Relaxed structures from a DFT study of CH2OH adsorbed on Ir(211) precovered with 12.8 F per nm²

They can include metastable forms and reference structures, such as a clean host or a free molecule. Learned potentials proposed many of the starting structures, and made any amorphous part.

A slab (CF14H3Ir72O), relaxed in rev-vdW-DF2 with the first 36 atoms held:
91
Lattice="10.5678 0 0 -2.1136 10.3543 0 0 0 25" pbc="T T F"
Ir 9.511 0.863 6
Ir 7.397 2.589 6
Ir 5.284 4.314 6
Ir 3.17 6.04 6
Ir 1.057 7.766 6
Ir -1.057 9.492 6
Ir 3.523 0 6.788
Ir 1.409 1.726 6.788
Ir -0.705 3.451 6.788
Ir 7.75 5.177 6.788
Ir 5.636 6.903 6.788
Ir 3.523 8.629 6.788
Ir 5.988 0.863 7.575
Ir 3.875 2.589 7.575
Ir 1.761 4.314 7.575
Ir -0.352 6.04 7.575
Ir 8.102 7.766 7.575
Ir 5.988 9.492 7.575
Ir 0 0 8.363
Ir 8.454 1.726 8.363
Ir 6.341 3.451 8.363
Ir 4.227 5.177 8.363
Ir 2.114 6.903 8.363
Ir 0 8.629 8.363
Ir 2.466 0.863 9.151
Ir 0.352 2.589 9.151
Ir 8.806 4.314 9.151
Ir 6.693 6.04 9.151
Ir 4.579 7.766 9.151
Ir 2.466 9.492 9.151
Ir 7.045 0 9.938
Ir 4.932 1.726 9.938
Ir 2.818 3.451 9.938
Ir 0.705 5.177 9.938
Ir -1.409 6.903 9.938
Ir 7.045 8.629 9.938
Ir 9.486 0.857 10.713
Ir 7.382 2.567 10.736
Ir 5.275 4.293 10.735
Ir 3.174 6.015 10.705
Ir 1.055 7.755 10.674
Ir -1.07 9.484 10.688
Ir 1.403 1.7 11.506
Ir 9.852 3.422 11.512
Ir 7.745 5.172 11.511
Ir 5.637 6.891 11.513
Ir 3.507 8.605 11.503
Ir 1.388 10.341 11.502
Ir 5.929 0.877 12.323
Ir 3.857 2.588 12.318
Ir 1.765 4.301 12.329
Ir -0.334 6.029 12.284
Ir 5.996 9.468 12.301
Ir 8.12 7.778 12.353
Ir 2.112 6.879 13.014
Ir 0.002 8.613 12.988
Ir 8.437 10.347 13.04
Ir 8.471 1.749 13.079
Ir 6.39 3.51 13.077
Ir 4.274 5.227 13.056
Ir 2.465 0.819 13.816
Ir 0.375 2.551 13.798
Ir 8.851 4.36 13.787
Ir 6.734 6.091 13.81
Ir 4.577 7.788 13.799
Ir 2.422 9.441 13.796
Ir 4.846 10.261 14.539
Ir 2.716 3.373 14.598
Ir 0.748 5.222 14.56
Ir -1.218 6.928 14.567
Ir 7.025 8.747 14.623
Ir 4.862 1.487 14.74
F 6.113 3.11 15.127
F 4.052 4.898 15.106
F 8.2 1.442 15.176
F 2.045 0.322 15.636
F 0.034 2.143 15.647
F 1.966 8.791 15.607
F 8.592 4.028 15.662
F 6.496 5.747 15.68
F 4.175 7.408 15.678
F -1.702 8.533 15.705
F 3.673 2.486 16.195
F 1.673 4.371 16.189
F -0.258 6.232 16.226
F 6.504 8.63 16.45
H 3.732 9.062 16.482
O 4.201 9.948 16.533
C 5.393 0.675 16.635
H 4.442 0.358 17.077
H 5.906 1.501 17.145

A slab (CF14H3Ir72O), relaxed in rev-vdW-DF2 with the first 36 atoms held:
91
Lattice="10.5678 0 0 -2.1136 10.3543 0 0 0 25" pbc="T T F"
Ir 9.511 0.863 6
Ir 7.397 2.589 6
Ir 5.284 4.314 6
Ir 3.17 6.04 6
Ir 1.057 7.766 6
Ir -1.057 9.492 6
Ir 3.523 0 6.788
Ir 1.409 1.726 6.788
Ir -0.705 3.451 6.788
Ir 7.75 5.177 6.788
Ir 5.636 6.903 6.788
Ir 3.523 8.629 6.788
Ir 5.988 0.863 7.575
Ir 3.875 2.589 7.575
Ir 1.761 4.314 7.575
Ir -0.352 6.04 7.575
Ir 8.102 7.766 7.575
Ir 5.988 9.492 7.575
Ir 0 0 8.363
Ir 8.454 1.726 8.363
Ir 6.341 3.451 8.363
Ir 4.227 5.177 8.363
Ir 2.114 6.903 8.363
Ir 0 8.629 8.363
Ir 2.466 0.863 9.151
Ir 0.352 2.589 9.151
Ir 8.806 4.314 9.151
Ir 6.693 6.04 9.151
Ir 4.579 7.766 9.151
Ir 2.466 9.492 9.151
Ir 7.045 0 9.938
Ir 4.932 1.726 9.938
Ir 2.818 3.451 9.938
Ir 0.705 5.177 9.938
Ir -1.409 6.903 9.938
Ir 7.045 8.629 9.938
Ir 9.488 0.843 10.735
Ir 7.381 2.569 10.736
Ir 5.279 4.29 10.714
Ir 3.163 6.024 10.679
Ir 1.046 7.759 10.669
Ir -1.085 9.484 10.713
Ir 1.413 1.712 11.511
Ir -0.705 3.449 11.5
Ir 7.732 5.17 11.515
Ir 5.618 6.879 11.501
Ir 3.502 8.605 11.49
Ir 1.386 10.328 11.5
Ir 5.99 0.837 12.349
Ir 3.898 2.56 12.33
Ir 1.783 4.319 12.329
Ir -0.367 6.065 12.293
Ir 5.968 9.492 12.34
Ir 8.082 7.78 12.357
Ir 4.218 5.163 13.041
Ir 2.1 6.885 12.976
Ir -0.017 8.608 13.023
Ir 0.039 0.06 13.057
Ir 8.511 1.803 13.06
Ir 6.377 3.499 13.059
Ir 2.482 0.833 13.794
Ir 0.402 2.631 13.799
Ir 8.863 4.371 13.785
Ir 6.658 6.062 13.808
Ir 4.537 7.731 13.787
Ir 2.425 9.425 13.791
Ir 4.851 1.548 14.616
Ir 2.807 3.572 14.64
Ir 0.804 5.306 14.595
Ir -1.348 6.933 14.589
Ir 6.914 8.553 14.616
Ir 4.807 10.202 14.611
F 8.199 1.441 15.087
F 6.103 3.148 15.105
F 8.169 10.146 15.1
F 2.119 0.379 15.625
F 8.543 3.987 15.634
F 1.939 8.803 15.579
F 0.193 2.372 15.702
F 6.302 5.643 15.663
F 4.12 7.304 15.697
H 2.781 6.74 15.923
F 3.725 2.433 16.149
F 5.801 0.631 16.24
F -0.408 5.991 16.192
O 2.15 5.955 16.151
F 8.167 7.748 16.153
F 5.841 9.286 16.24
C 2.964 4.821 16.306
H 4.028 5.082 16.414
H 2.56 4.19 17.112

A slab (CF14H3Ir72O), relaxed in rev-vdW-DF2 with the first 36 atoms held:
91
Lattice="10.5678 0 0 -2.1136 10.3543 0 0 0 25" pbc="T T F"
Ir 9.511 0.863 6
Ir 7.397 2.589 6
Ir 5.284 4.314 6
Ir 3.17 6.04 6
Ir 1.057 7.766 6
Ir -1.057 9.492 6
Ir 3.523 0 6.788
Ir 1.409 1.726 6.788
Ir -0.705 3.451 6.788
Ir 7.75 5.177 6.788
Ir 5.636 6.903 6.788
Ir 3.523 8.629 6.788
Ir 5.988 0.863 7.575
Ir 3.875 2.589 7.575
Ir 1.761 4.314 7.575
Ir -0.352 6.04 7.575
Ir 8.102 7.766 7.575
Ir 5.988 9.492 7.575
Ir 0 0 8.363
Ir 8.454 1.726 8.363
Ir 6.341 3.451 8.363
Ir 4.227 5.177 8.363
Ir 2.114 6.903 8.363
Ir 0 8.629 8.363
Ir 2.466 0.863 9.151
Ir 0.352 2.589 9.151
Ir 8.806 4.314 9.151
Ir 6.693 6.04 9.151
Ir 4.579 7.766 9.151
Ir 2.466 9.492 9.151
Ir 7.045 0 9.938
Ir 4.932 1.726 9.938
Ir 2.818 3.451 9.938
Ir 0.705 5.177 9.938
Ir -1.409 6.903 9.938
Ir 7.045 8.629 9.938
Ir 9.498 0.838 10.735
Ir 7.399 2.564 10.708
Ir 5.275 4.301 10.69
Ir 3.157 6.027 10.68
Ir 1.031 7.763 10.698
Ir -1.078 9.472 10.737
Ir 1.417 1.723 11.511
Ir 9.852 3.446 11.506
Ir 7.724 5.156 11.505
Ir 5.617 6.869 11.503
Ir 3.51 8.604 11.486
Ir 1.395 10.339 11.509
Ir 6.004 0.841 12.308
Ir 3.91 2.58 12.326
Ir 1.756 4.339 12.319
Ir -0.39 6.06 12.307
Ir 5.995 9.467 12.342
Ir 8.075 7.768 12.369
Ir 6.333 3.429 13.029
Ir 4.2 5.151 13.023
Ir 2.099 6.906 13.001
Ir 0.063 0.075 13.068
Ir 8.507 1.779 13.056
Ir 0.032 8.674 13.055
Ir 2.523 0.924 13.804
Ir 0.388 2.649 13.798
Ir 8.794 4.329 13.79
Ir 6.64 5.995 13.81
Ir 4.545 7.718 13.787
Ir 2.486 9.458 13.781
Ir 5.051 1.687 14.578
Ir 0.757 5.301 14.594
Ir 9.048 6.771 14.625
Ir 6.894 8.487 14.634
Ir 4.857 10.239 14.581
Ir 2.792 3.66 14.65
F 8.293 1.409 15.105
F -0.252 8.355 15.115
F 8.219 10.056 15.094
F 8.397 3.861 15.612
F 6.162 5.435 15.611
F 2.133 8.998 15.632
F 2.276 0.617 15.683
F 0.212 2.399 15.709
F 4.098 7.275 15.686
H 2.713 6.772 15.933
F 4.119 2.787 16.036
F 5.871 0.862 16.24
F -0.494 5.787 16.195
O 2.047 6.024 16.178
F 7.929 7.555 16.214
F 5.796 9.303 16.224
C 2.825 4.869 16.364
H 3.884 5.112 16.535
H 2.365 4.229 17.133

A slab (CF14H3Ir72O), relaxed in rev-vdW-DF2 with the first 36 atoms held:
91
Lattice="10.5678 0 0 -2.1136 10.3543 0 0 0 25" pbc="T T F"
Ir 9.511 0.863 6
Ir 7.397 2.589 6
Ir 5.284 4.314 6
Ir 3.17 6.04 6
Ir 1.057 7.766 6
Ir -1.057 9.492 6
Ir 3.523 0 6.788
Ir 1.409 1.726 6.788
Ir -0.705 3.451 6.788
Ir 7.75 5.177 6.788
Ir 5.636 6.903 6.788
Ir 3.523 8.629 6.788
Ir 5.988 0.863 7.575
Ir 3.875 2.589 7.575
Ir 1.761 4.314 7.575
Ir -0.352 6.04 7.575
Ir 8.102 7.766 7.575
Ir 5.988 9.492 7.575
Ir 0 0 8.363
Ir 8.454 1.726 8.363
Ir 6.341 3.451 8.363
Ir 4.227 5.177 8.363
Ir 2.114 6.903 8.363
Ir 0 8.629 8.363
Ir 2.466 0.863 9.151
Ir 0.352 2.589 9.151
Ir 8.806 4.314 9.151
Ir 6.693 6.04 9.151
Ir 4.579 7.766 9.151
Ir 2.466 9.492 9.151
Ir 7.045 0 9.938
Ir 4.932 1.726 9.938
Ir 2.818 3.451 9.938
Ir 0.705 5.177 9.938
Ir -1.409 6.903 9.938
Ir 7.045 8.629 9.938
Ir 9.495 0.849 10.743
Ir 7.387 2.57 10.744
Ir 5.289 4.292 10.715
Ir 3.163 6.035 10.688
Ir 1.053 7.759 10.687
Ir -1.078 9.493 10.715
Ir 1.395 1.704 11.521
Ir 9.854 3.44 11.519
Ir 7.731 5.158 11.523
Ir 5.615 6.88 11.508
Ir 3.512 8.617 11.5
Ir 1.393 10.332 11.506
Ir 5.971 0.83 12.312
Ir 3.855 2.568 12.3
Ir 1.769 4.317 12.3
Ir -0.352 6.051 12.29
Ir 8.081 7.746 12.298
Ir 5.961 9.466 12.312
Ir 4.218 5.157 13.036
Ir 2.111 6.902 13.011
Ir -0.017 8.62 13.039
Ir 0.011 0.008 13.092
Ir 8.493 1.77 13.118
Ir 6.347 3.462 13.093
Ir 2.491 0.856 13.811
Ir 0.405 2.637 13.81
Ir 8.846 4.369 13.811
Ir 6.681 6.064 13.812
Ir 4.557 7.75 13.819
Ir 2.455 9.467 13.817
Ir -1.346 6.975 14.537
Ir 4.866 1.665 14.573
Ir 2.876 3.538 14.561
Ir 0.78 5.262 14.557
Ir 7.005 8.549 14.575
Ir 4.86 10.261 14.584
F 8.233 1.456 15.176
F 6.162 3.161 15.183
F 8.204 10.124 15.183
F 2.136 0.437 15.645
F 6.342 5.63 15.645
F 4.128 7.203 15.62
F 2.008 8.96 15.627
F 0.156 2.322 15.685
F 8.597 4.066 15.696
C 1.465 6.126 16.336
F 4.607 1.356 16.42
F 3.055 3.674 16.439
F 6.768 8.233 16.425
F 4.62 9.963 16.436
F -1.344 6.862 16.484
H 1.176 7.171 16.479
H 2.487 5.832 16.582
O 0.522 5.163 16.694
H -0.369 5.63 16.837
